We ran r2SCAN on an O atom (bonded to 1 In and 3 Zn at 1.99 to 2.23 Å) in a-InZnO (In:Zn = 1:2) (pristine, quenched model 7) (remark: such values missed their lab check; a learned potential made the glass) and found that its NQCC C_Q for ¹⁷O is 1.95 MHz and its EFG asymmetry parameter η is 0.44.
We ran r²SCAN+rVV10 on (Li, Ga)-codoped w-ZnO with Li on 16.7% and Ga on 16.7% of cation sites (0 GPa, Zn32Li8Ga8O48 quasirandom supercell, single configuration) and found that its effective coordination number of zinc is 3.8, its average length of bonds to Zn is 1.958 Å, its effective coordination number of lithium is 3.8, its average length of bonds to Li is 1.942 Å, its effective coordination number of gallium is 3.9 and its average length of bonds to Ga is 1.858 Å.
We ran BEEF-vdW + harmonic transition-state theory on rescaled rev-vdW-DF2 geometries and vibrations on diffusion of subsurface H toward the Al-terminated Al3Ti(110) surface (the weakest-bound atom of a 10.0 H atoms/nm² adlayer (7 per cell), others kept on the surface, from its most stable site 2.15–5 Å deep to its most stable site within 2.15 Å below the surface, tunnelling neglected) (remark: not checked against measurements) and found that its base-10 logarithm of the rate constant in s⁻¹ at 200 °C is 3.0, its base-10 logarithm of the rate constant in s⁻¹ at 300 °C is 4.8 and its base-10 logarithm of the rate constant in s⁻¹ at 400 °C is 6.0.
When an isolated Pd adatom at a close-packed step edge of Rh(100) is calculated with RPBE, the E(step foot) − E(terrace) is -0.241 eV.
When ZrO2 (Pca2₁) (lattice-matched to the polar phase's (011) plane under -1% biaxial strain, in its own preferred orientation by energy) is calculated with HSE06 on r²SCAN+rVV10 geometries (remark: not checked against measurements), the film energy relative to the polar orthorhombic phase (Pca2_1) film is 0.0 meV per formula unit.
We ran HSE06 on r²SCAN geometries on an O atom (bonded to 2 Ga and 2 Zn at 1.88 to 2.17 Å) in InGaZnO4 quenched into the amorphous state at 3 K ps⁻¹ (pristine, quenched model 6) (remark: such values missed their lab check; a learned potential made the glass) and found that its NQCC C_Q for ¹⁷O is 3.51 MHz.
We ran r2SCAN on an O atom (bonded to 3 In and 1 Zn at 2.12 to 2.19 Å) in amorphous mixed oxide of indium, gallium and zinc in the atomic proportions 5:1:3 (pristine, quenched model 5) (remark: such values missed their lab check; a learned potential made the glass) and found that its NQCC C_Q for ¹⁷O is 2.14 MHz and its EFG asymmetry parameter η is 0.59.
We ran rev-vdW-DF2 on SiH2Cl on silicon-terminated tetragonal MoSi2(112) with a pre-existing C6H6 coverage of 1.8 per nm² (supercell area of 1.65 nm²) and found that its net atoms-in-molecules (AIM) charge of the adsorbate is -0.19 e, its Δφ on adsorption is 0.20 eV and its highest-frequency harmonic mode of the adsorbate is 2115 cm-1.